According to PBE, RuCo2Cu (Cm) (+1.5% biaxial strain in the (100) plane) (remark: doubtful) has a shortest distance from Cu to its first shell of neighbours of 2.555 Å, a longest distance from Cu to its first shell of neighbours of 2.653 Å and a strain normal to the (100) plane of -0.916 %.